Computed values

crystal  symmetry  system  theory  remark  formation energy [eV per atom]
Be₂CdSe₃ (beryllium cadmium selenide)  Cc, No. 9  -  WC  doubtful: it includes the strain energy of another functional's geometry  -0.69
LiLuF4  I41/a  -  WC  doubtful: it includes the strain energy of another functional's geometry  -3.84
NaLi₃Be₄Sb₄ (sodium lithium beryllium antimonide)  I4mm, No. 107  -  PBEsol  -  -0.19
ScGaO₃ (scandium gallium oxide)  C2/c, No. 15  -  r²SCAN  -  -2.97
CaSnTeO6  P312  -  PBEsol  -  -1.84
La₂FeAlO₆ (lanthanum iron aluminum oxide)  I4/m, No. 87  -  HSE06  not the ground state  -3.07
RaAs2O6  P-31m  -  r²SCAN+rVV10  -  -1.94
ScGa₂AlO₆ (scandium gallium aluminum oxide)  C2/c, No. 15  -  MACE-MPA-0 (machine-learned potential)  -  -2.70
Ga3Al4N3As4  Imm2  -  r²SCAN+SOC  doubtful: it includes the strain energy of another functional's geometry  -0.46
Mg₅Sn₂ intermetallic  Ibam, No. 72  -  HSE06  doubtful: it includes the strain energy of another functional's geometry  -0.14
TbPtP (terbium platinum phosphide)  P6̄m2, No. 187  -  vdW-DF2  doubtful: it includes the strain energy of another functional's geometry  -1.09
Mn₃Pt₁₂Ga intermetallic  P4/mmm, No. 123  -  r²SCAN  doubtful: it includes the strain energy of another functional's geometry  -0.50
Hf₃RhCo₂ intermetallic  P4/mmm, No. 123  -  HSE06  doubtful: it includes the strain energy of another functional's geometry  -0.72
Sr₂IrBiO₆ (strontium iridium bismuth oxide)  P1̄, No. 2  -  LDA  not the ground state; doubtful: it includes the strain energy of another functional's geometry  -2.16
GeMo₂Si₃  Amm2, No. 38  -  PBEsol  -  -0.49
TiSn4S8Se2  C2/m  -  rev-vdW-DF2  -  -0.62
CoNiW₂P₄ (cobalt nickel tungsten phosphide)  P3̄m1, No. 164  -  PET-OMat-S (machine-learned potential)  -  -0.48
InAlP₂ (indium aluminum phosphide)  Cm, No. 8  -  r²SCAN+rVV10  -  -0.53
ScSbSe2Te  Cm  sheet, 1 layer  r²SCAN+rVV10  -  -0.93
Ta₃NbB₄ (tantalum niobium boride)  Pm3̄m, No. 221  -  PET-OMat-S (machine-learned potential)  -  -0.66
Zn2SnGeAs4  I-4  -  PET-MAD-S 1.6 (machine-learned potential)  -  -0.24
Pb₃S₂Se₂Sn  P4/mmm, No. 123  -  PBEsol  -  -0.51
Al₅As₅InP  R3, No. 146  -  r²SCAN  -  -0.59
Y₉ZnGa₂ intermetallic  Cmmm, No. 65  -  PET-MAD-S 1.6 (machine-learned potential)  -  -0.29